Simulation summary

Compound, Functional, Height of Zr relative to the top atomic plane of the clean surface [angstrom], Deviation of the zirconium atom from the regular lattice position [angstrom], Shortest d(Zr–Ru) [angstrom], Bader charge on Zr [e], Maximum atomic displacement d_max in the host [angstrom]
substitutional Zr at a lattice site 3.9 Å below the stepped Ru(10-15) surface, rev-vdW-DF2, -3.81, 0.08, 2.69, 1.43, 0.16